Calculated properties

formula  space group  case  functional  remark  result
alpha-zinc orthovanadate  -  Hf replacing vanadium (Hf_V), 1/4 substitution  TM  doubtful: the moment doesn't fit the electron count, so bands are partly filled on this k-mesh  M_tot per cell 0.508 μ_B; highest spin moment of any atom 0.070 μ_B
Ti2FePtSb2  I-42d  -  HISS  -  calculated E_g^dir 1.681 eV; directionally averaged hole effective mass (harmonic mean) 0.543 m0
monoclinic Ca₂ZrSnS₆(010) surface  P2₁/c  14.0 Å thin film  PBE0@PBE  -  calculated E_g 2.47 eV
orthorhombic Cu₂SiSeTe₂(110) surface  Cmc2₁  12.1 Å thin film  LAK  -  calculated E_g 0.38 eV